wurtzite aluminum nitride, Zr substitutional on Al paired with H in an interstitial position ($\mathrm{Zr_{Al}}$–$\mathrm{H_{i}}$), charge 0, Cs symmetry, local vibrational mode: the 2nd highest of 3 by r2SCAN => harmonic wavenumber 1463 1/cm, harmonic vibrational frequency of the deuterated defect (H → D) 1058 1/cm
(101)-oriented alpha-cristobalite SiO$_{2}$ with 4.9 Q3 Si-OH surface sites per nm², band of the skeletal bend at CH bonded to two C and Hf (the lower in wavenumber of 2 such; 2 modes per cell) at the reacting site before the step O-Hf(C5H5)(NMe2)(OH)* + H2O → O-Hf(C5H5)(OH)2* + HNMe2 (earlier: HfCp(NMe2)3 binds at O-H and loses NMe2 as HNMe2, then H2O replaces the grafted group's NMe2 with OH, releasing HNMe2), simulation cell of 1.6 nm² by r²SCAN+rVV10 (remark: such values missed their lab check in r2SCAN+rVV10) => ω$_{harm}$ (intensity-weighted mean) 629 1/cm, harmonic wavenumber ν̃ of the deuterated analogue (D instead of H) 552 1/cm
OH-terminated amorphous HfO$_{2}$ (6.7 OH nm⁻²), band of the Hf-O stretch of O bonded to two Hf (mixed with the Hf-O stretch of OH bonded to two Hf; one mode per cell) at the reacting site before the step O-H* + O-HfCl3* → (O)2HfCl2* + HCl (earlier: HfCl4 binds at O-H and loses Cl as HCl), simulation cell of 1.2 nm² by r²SCAN+rVV10 (remark: such values missed their lab check in r2SCAN+rVV10; one small patch, and a learned potential made the glass; less sure, as it couples to atoms that were held) => harmonic wavenumber 442 1/cm, harmonic wavenumber ν̃ of the deuterated analogue (D instead of H) 438 1/cm
H-passivated Si(100)-2×1 surface made up of H–Si–Si–H dimers, band of the bend of BH bonded to B and Si (mixed with the torsion of BH2 bonded to B; wag of BH2 bonded to B; the lower in wavenumber of 2 such; one mode per cell) at the reacting site after the step Si-H* + B2H6 → Si-B2H5* + H2, simulation cell of 1.2 nm² by PBEsol (remark: the product may have lower forms) => harmonic wavenumber 824 1/cm
β-Si3N4(0001) with 6.0 NH2 and 6.0 NH per nm², band of the skeletal bend at C bonded to three C and Ru (2 modes per cell) at the reacting site after the step Ru(dmbd)(CO)3 → Ru(dmbd)(CO)2* + CO (dmbd = 2,3-dimethylbutadiene), 1.5 nm² cell by PBEsol (remark: such values missed their lab check in r2SCAN+rVV10; the product may have lower forms) => ω$_{harm}$ (intensity-weighted mean) 431 1/cm
3C-silicon carbide, C on the Si site paired with C on the Si site (CSi–CSi), 3C polytype, charge +1, Cs symmetry, local vibrational mode: the highest of 5 by RPBE at r²SCAN's lattice (remark: may lie within the host's longitudinal optical band) => harmonic wavenumber 987 1/cm
OH-terminated amorphous InGaZnO$_{4}$ (6.9 OH nm⁻²), band of the bend of OH bonded to two Zn (the lower in wavenumber of 2 such; one mode per cell) at the reacting site before the step O-H* + O-SiH2(NHtBu)* → (O)2SiH2* + tBuNH2 (earlier: SiH2(NHtBu)2 binds at O-H and loses NHtBu as tBuNH2), simulation cell of 1.2 nm² by rev-vdW-DF2 (remark: such values missed their lab check in r2SCAN+rVV10; one small patch, and a learned potential made the glass; less sure, as it couples to atoms that were held) => harmonic wavenumber 740 1/cm
pristine Ru(0001), band of the umbrella of CH3 bonded to three Ru (one mode per cell) at the reacting site after the step AlMe2(OiPr) → AlMe(OiPr)* + Me*, simulation cell of 1.0 nm² by PBEsol (remark: such values missed their lab check in r2SCAN+rVV10; the product may have lower forms) => harmonic wavenumber 1143 1/cm